Simulation summary

SG4 run on Mg2Pd3Sn2 (space group No. 160), Cd_{Pd} (site 2 of 3), 1 in 12 (remark: doubtful: it includes the strain energy of another functional's geometry) finished: energy of substitution = 1.86 eV
HISS run on TiSn3SAsSe6 (space group No. 8), close pair finished: density of electronic states g(E) within roughly 0.4 eV on either side of the Fermi level = 0.166 states/eV per atom
PET-OMAD-S (machine-learned potential) run on Ag7Al3 (space group P-1), Pb substituting for Al (next to 12 Ag), 1 in 9 finished: energy of substitution = 0.94 eV
MS0 run on ordered In0.4Ga0.4Al0.2P0.8Sb0.2 (space group No. 6) (remark: doubtful: it includes the strain energy of another functional's geometry) finished: formation energy = -0.31 eV per atom
HISS run on SrCaPd2P2 (space group Pmm2) finished: density of electronic states g(E) within roughly 0.4 eV on either side of the Fermi level = 0.344 states/eV per atom
r²SCAN run on WTi2S6 (space group No. 162) finished: density of electronic states g(E) within roughly 0.4 eV on either side of the Fermi level = 0.445 states/eV per atom, spin polarization near the Fermi level = 5.66 %, highest spin moment of any atom = 0.707 Bohr magnetons
r²SCAN run on NaAlPb2O6 (space group No. 146), neutral Al_{Pb} (site 2 of 2), 40-atom cell finished: mean outward NN displacement Δr around the defect = -0.208 Å, greatest distance moved by any host atom = 0.270 Å
r²SCAN+SOC run on SrZnGa2Sn (space group No. 44) finished: cell volume per atom = 22.7 Å³/atom
SevenNet-l3i5 (machine-learned potential) run on AgCu8 (space group No. 148) finished: formation energy = 0.05 eV per atom
HSE06 run on Zr2Ta2NbFe (space group No. 12) (remark: doubtful: it includes the strain energy of another functional's geometry) finished: ΔE_mix vs. R-3m Zr2Nb3Fe and R-3m Zr2Ta3Fe = 0.918 meV per atom
TM run on Cr2NiB2 (space group Immm), (100) surface, 10.6 Å film (remark: doubtful: it includes the strain energy of another functional's geometry) finished: γ_surf = 4.38 J/m2
HSE06 run on AgAuCl4, neutral Cl vacancy (2-fold site) in a sheet, 36-atom cell finished: thickness d from the bottommost to the topmost atom = 3.204 Å, greatest distance moved by any host atom = 0.414 Å
SG4 run on Si2Se, S_{Se} in a sheet, 1 in 16 finished: conduction band minimum below the vacuum level = 4.54 eV
LDA run on In3NAsSb (space group No. 8) finished: density of electronic states g(E) within roughly 0.2 eV on either side of the Fermi level = 0.134 states/eV per atom
HSE06+D3(BJ) run on Pt2STe3 (space group C2/m), sheet, 1 layer finished: IP = 4.99 eV
HISS run on eta-uranic oxide, Se_{O} (site 1 of 3), 1 in 24 finished: calculated maximum bandgap in the neighbourhood of the Fermi energy = 2.720 eV, calculated HOMO-LUMO energy gap ΔEHL = 2.720 eV; vs observed: undoped UO3 (phase not stated): band gap = 2.3 eV
EV93 run on chalcopyrite magnesium germanium diarsenide, Co_{Ge}, 1 in 10 finished: total spin moment per cell = 0.995 Bohr magnetons, highest spin moment of any atom = 1.073 Bohr magnetons
SOGGA run on BaLiBiTe3 (space group No. 11) finished: cell volume per atom = 32.9 Å³/atom
r²SCAN0 run on Ge2TeS2 (space group Cc) finished: calculated maximum bandgap in the neighbourhood of the Fermi energy = 2.989 eV, calculated HOMO-LUMO energy gap ΔEHL = 2.989 eV
MGGAC run on Y2NiP (010) (space group No. 38), 11.6 Å film finished: density of electronic states g(E) within roughly 0.2 eV on either side of the Fermi level = 0.831 states/eV per atom
PBEsol run on CsNaCd2Sb2 (space group P-3m1) finished: formation energy = -0.36 eV per atom
HSE06 run on Ti2Ni (space group I4/mcm), neutral Ni vacancy, 24-atom cell finished: density of electronic states g(E) within roughly 0.4 eV on either side of the Fermi level = 0.944 states/eV per atom
r²SCAN+rVV10 run on CrPO5, sheet finished: conduction band minimum below the vacuum level = 5.65 eV
HSE06 run on HfZr4MoN6 (space group Pm), neutral Mo-on-Zr antisite (site 2 of 4), 24-atom cell, from the pure elements (remark: doubtful: it includes the strain energy of another functional's geometry) finished: ΔEf = 3.75 eV